transition-state theory on PBEsol predicts that an adsorbed Co monomer at a type-B step (triangular microfacet) on Ti(0001) (remark: the same calculation in r2SCAN+rVV10 missed its lab check on barriers) has a rate per path of hopping on the terrace (25 °C) of 3.3e+08 s⁻¹, a rate per path of hopping on the terrace (100 °C) of 2.1e+09 s⁻¹, a rate per path of hopping on the terrace (250 °C) of 1.7e+10 s⁻¹ and a rate per path of hopping on the terrace (400 °C) of 5.4e+10 s⁻¹.